{"formula": "Pt5InGe", "sg": "P4/mmm", "xc": "DFT (r2SCAN)", "a-axis lattice constant [Å]": 3.993, "lattice parameter c [Å]": 7.176}
{"formula": "Cr₄SnS₈", "sg": "F4̄3m", "xc": "HSE12s", "maximum spin magnetic moment on a single atom [μ_B]": 3.034}